Calculated properties

Q: What does DFT (PBEsol) give for ordered In₀.₅Al₀.₅Se in C2/c (remark: without LO-TO splitting)?
A: The highest Γ-point phonon frequency is 405 1/cm.

Q: What does SevenNet-0 (machine-learned potential) give for Zr3PtPd2Al3 in P-62m?
A: The compression modulus is 129 GPa.

Q: What does DFT (LDA) give for ordered Cd₀.₂₅Hg₀.₇₅S in P4̄3m (remark: doubtful: it includes the strain energy of another functional's geometry)?
A: The ΔE_mix vs. F4̄3m CdS and F4̄3m HgS is 2.282 meV per atom.

Q: What does r2SCAN+SOC give for CoRhMo₂ in Pmmm?
A: The calculated energy band gap is 0.00 eV.

Task: estimate the PBEsol+DMFT result for TiAs in P6₃/mmc (uniaxial strain ε = +1.5% along [112̄0]).
Answer: largest lasting magnetic moment of any d shell in the paramagnetic regime 0.132 μB, largest instantaneous d-shell magnetic moment 1.617 μB and effective mass enhancement 1.202

Q: What does HSE06+D3(BJ) give for InBiSb₂S₆ in Cm (at a pressure of 2 GPa)?
A: The atomic volume is 22.3 Å^3/atom.

Q: What does DFT (PBEsol) give for BiLaBa₂O₆ in Fm3̄m (remark: without LO-TO splitting)?
A: The highest Γ-point phonon frequency is 686 1/cm.

Task: estimate the hybrid DFT (HSE06) result for Al₃In₄As₂Sb₅ in R3m (uniaxial strain ε = +1% along [0001]).
Answer: strain energy per atom 0.873 meV per atom and uniaxial stress σ (positive in tension) 0.918 GPa

Task: estimate the DFT (r2SCAN) result for ReNi8 in I4/mmm.
Answer: density of states within about 0.2 eV of the Fermi energy 1.175 states/eV per atom

Task: estimate the r2SCAN+SOC result for Bi₂BeK₂Cs₂ in R3m.
Answer: atomic volume 48.3 Å^3/atom

Q: What does DFT (PBEsol) give for Na2HgSe2 in I4/mmm (-1.6% biaxial strain in the (001) plane) (remark: without LO-TO splitting)?
A: The highest Γ-point phonon frequency is 256 1/cm.

Task: estimate the HISS+SOC result for CaCu2Se2 in P-3m1.
Answer: lowest ω_opt(Γ) (< 0 if imaginary) 60.12 1/cm

Task: estimate the MS2 result for Rh2AgIn3 in P4/mmm.
Answer: calculated energy band gap 0.00 eV

Task: estimate the BEEF-vdW result for Al₃Zn in P6̄m2.
Answer: density of states within about 0.2 eV of the Fermi energy 0.427 states/eV per atom, Fermi-surface average of v_F 10.45 10⁵ m/s, Drude ħω_p (rms average over x, y and z) 10.80 eV, ħω_p,ab 10.71 eV, free-carrier plasma energy in the c direction 10.97 eV and orientationally averaged ρλ figure of merit 5.827 10⁻¹⁶ Ω m²

Task: estimate the WC result for ScKSe₂ in R3̄m.
Answer: calculated energy band gap 1.32 eV

Task: estimate the DFT (r2SCAN) result for V₂Ta₂CN in P3m1 (lattice fixed to that of Ta₂Nb₂CN).
Answer: mean distance to the closest neighbouring atom 2.135 Å and mean distance between the vanadium site and the 3 closest atoms 2.096 Å

Task: estimate the rev-vdW-DF2 result for In2Ga2AsSb3 in P-4m2 (remark: doubtful: the cell isn't fully relaxed).
Answer: enthalpy of formation -0.12 eV per atom

Q: What does DFT (LDA) give for Cu₁₀RhPt in C2/m?
A: The enthalpy of formation is -0.01 eV per atom.

Q: What does hybrid DFT (HSE06) give for ordered Al₀.₇₅Ga₀.₂₅Te in Pm3̄m?
A: The atomic volume is 24.6 Å^3/atom.

Task: estimate the WC result for CdZn2PBr3 in Pm.
Answer: atomic volume 27.2 Å^3/atom

Task: estimate the MACE-MPA-0 (machine-learned potential) result for Ir₂CaGe₂ in I4/mmm.
Answer: lowest ω_opt(Γ) (< 0 if imaginary) 96.60 1/cm

Q: What does PET-MAD-S 1.6+D3(BJ) (machine-learned potential) give for ordered Cd₀.₂₅Hg₀.₂₅Zn₀.₅Se in R3m?
A: The elastic constant C44 is 16.77 GPa, the isotropic Poisson ratio (VRH) is 0.341, the isotropic aggregate V_P is 3.619 km/s, the transverse elastic wave velocity in the polycrystal is 1.778 km/s and the elastic Debye temperature θ_D is 202.0 K.

Q: What does hybrid DFT (HSE06) give for Al₆InP₆As in R3m (lattice fixed to that of GaAl₆P₆As)?
A: The mean distance to the closest neighbouring atom is 2.359 Å and the mean distance between the indium site and the 4 closest atoms is 2.472 Å.

Task: estimate the PET-OMat-S (machine-learned potential) result for Ni₂Pt₇ in P3̄1m (at a pressure of 7.5 GPa) (remark: without LO-TO splitting).
Answer: highest Γ-point phonon frequency 220 1/cm

Q: What does hybrid DFT (HSE06) give for Ga₄In₂PAs₅ in Pmm2 (uniaxial [001] strain of -3.6%, laterally clamped)?
A: The lowest ω_opt(Γ) (< 0 if imaginary) is 52.54 1/cm.

Task: estimate the HSEsol result for AlTi₂NbB in P4/mmm.
Answer: compression modulus 164 GPa

Q: What does DFT (r2SCAN) give for SnGe5C2 in Cmm2 (remark: without LO-TO splitting)?
A: The highest Γ-point phonon frequency is 549 1/cm.

Q: What does DFT (PBEsol) give for Ag₂InSb in R3̄m?
A: The density of states within about 0.2 eV of the Fermi energy is 0.355 states/eV per atom, the Fermi-surface average of v_F is 8.290 10⁵ m/s, the elastic constant C11 is 103.5 GPa, the elastic constant C12 is 70.97 GPa, the elastic constant C13 is 66.29 GPa and the elastic constant C33 is 66.57 GPa.

Task: estimate the SCAN+rVV10 result for InAuCu₂ in P4/mmm.
Answer: calculated energy band gap 0.00 eV

Q: What does MACE-MPA-0 (machine-learned potential) give for BaMgZnGa2 in I-4m2 (+2% uniaxial strain along [110])?
A: The strain energy per atom is 1.268 meV per atom and the uniaxial stress σ (positive in tension) is 0.829 GPa.

Q: What does r2SCAN0 give for AlAsO₄ in Cmmm?
A: The calculated energy band gap is 4.68 eV.

Q: What does DFT (r2SCAN) give for Al₂S₃ in Imm2 (lattice fixed to that of Al₂Se₃)?
A: The calculated energy band gap is 2.63 eV.
As measured, unstrained Al2S3 (α, P61) has a band gap of 4.1 eV (300 K).